Simulation summary

MnFeCo3Ni3 (P4mm), +3.6% biaxial strain in the (001) plane, other dimensions held
functional: DFT-PBEsol
magnetization M: 1.49 Bohr magnetons per atom

WFe₂Ni (P4/mmm)
functional: DFT-r2SCAN
magnetization M: 0.51 Bohr magnetons per atom

MnS (I-4m2)
functional: LDA (VWN)
magnetization M: 0.00 Bohr magnetons per atom

NaAc₂RuSe₆ (Fm-3m)
functional: PBEsol+SOC
remark: not the ground state
magnetization M: 0.16 Bohr magnetons per atom

C₃₆H₂₂Br₃N₁₀ (P-1), under 0.5 GPa pressure
functional: DFT (LDA)
magnetization M: 0.00 Bohr magnetons per atom

Fe5Sn (P-3m1), -4.5% biaxial strain in the (0001) plane
functional: PBEsol+SOC
magnetization M: 1.78 Bohr magnetons per atom

Fe₃PbTe₂ (P6₃/mmc)
functional: DFT-HSE06
magnetization M: 1.49 Bohr magnetons per atom

La₂MnO₄ (I4/mmm)
functional: DFT-PBEsol
magnetization M: 0.51 Bohr magnetons per atom

K₃ScCo₂O₆ (Pnnm)
functional: PBE+U
magnetization M: 0.00 Bohr magnetons per atom

CrZn₃ (I4/mmm)
functional: DFT-HSE06
magnetization M: 0.98 Bohr magnetons per atom

GdZrSb (I4/mmm)
functional: PBEsol+SOC
magnetization M: 2.48 Bohr magnetons per atom

MnH₂ (I4/mmm), under 15 GPa pressure
functional: DFT-r2SCAN
remark: not the ground state
magnetization M: 0.00 Bohr magnetons per atom

CrPd₂Ag (P4/mmm)
functional: rVV10
magnetization M: 0.88 Bohr magnetons per atom

Hf₂TiCrN₄ (Cmmm)
functional: DFT-HSE06
remark: doubtful
magnetization M: 0.12 Bohr magnetons per atom

Ti2PtAl3 (P63/mmc)
functional: optB86b-vdW+SOC
magnetization M: 0.14 Bohr magnetons per atom

CoNi7 (Fm-3m), -1.5% biaxial strain in the (001) plane, other dimensions held
functional: DFT-PBEsol
magnetization M: 0.74 Bohr magnetons per atom